RPBE//r²SCAN+rVV10 predicts that the reaction C6H17N2Si* → CH2* + C5H15N2Si* at a full inhibitor layer of bis(dimethylamino)dimethylsilane (bound by SiMe2(NMe2)2 → SiC6H17N2* + ½ H2; 0.7 per nm²) on clean Co(0001) surface (cell footprint 1.47 nm²) (remark: r2SCAN+rVV10 missed its lab check on layers' densities and losses) has an activation barrier of 0.27 eV.